Simulation summary

At the PET-OMat-S (machine-learned potential) level, CoRu₂PtNi₃ (Imm2) shows a bulk modulus K of 218 GPa.

At the r2SCANh level, BaSr2Si3O9 (R3m) (remark: doubtful: it includes the strain energy of another functional's geometry) shows a formation energy referenced to the R3̄m phases of BaSiO₃ and SrSiO₃ of 13.06 meV per atom.

According to DFT-HSE06, Cu₂ZrSSeTe(001) (C2/m) (7.0 Å slab) has an average nearest-neighbor distance of 2.429 angstrom, a film thickness measured between the outermost atomic centers of 5.663 angstrom and a min. internuclear distance of 2.359 angstrom.

At the GAM level, RbTiSe₂ (C2/c) shows a net magnetic moment μ of 0.25 μ_B/atom.

According to PBEsol+DMFT, HfTaFe₄ (F4̄3m) has a maximum PM-phase persistent d-shell moment of 0.845 μ_B and a largest instantaneous d-shell magnetic moment of 1.996 μ_B.

At the mBEEF level, Rb₂AgFeF₆ (Fm3̄m) (remark: not the ground state) shows a calculated widest DOS gap near the Fermi level EF of 1.298 eV and a calculated energy gap between occupied and unoccupied states of 1.298 eV.

According to MACE-MPA-0 (machine-learned potential), Ta substituting for Nb in SrAlNbO5 (C2/c) (1 in 4) has a ΔE_sub of -1.26 eV.

According to DFT (LDA), a neutral Mg monovacancy (VMg) in Ba₂SrMgO (P4/mmm) (30 atoms per supercell) has a density of electronic states g(E) within roughly 0.4 eV on either side of the Fermi level of 0.768 states/eV per atom.